{"formula": "reduced-density amorphous InGaZnO₄ (ρ = 4.75 g cm⁻³)", "case": "O atom (neighbours Ga at 1.84 Å (which has 4 O), Zn at 1.98 Å (4 O), In at 2.11 Å (5 O); 3.14 Å from the defect) at an O vacancy (charge +2; the missing O was bonded to 2 In and 1 Ga; nearest metals In at 2.2 Å, Ga at 2.3 Å, Zn at 2.8 Å and In at 3.3 Å), convolved with a 1 eV broadening function, energies calibrated on the observed peak of ZnO", "xc": "r2SCAN with half a core hole", "remark": "not checked against measurements; a learned potential made the glass; includes a lasting rearrangement of the glass", "maximum cross-section σ_max of the 1st of 2 O K-edge absorption peaks [Mb]": 1.07, "O K-edge XANES peak height (absolute cross section, 2nd of 2 peaks) [Mb]": 0.96}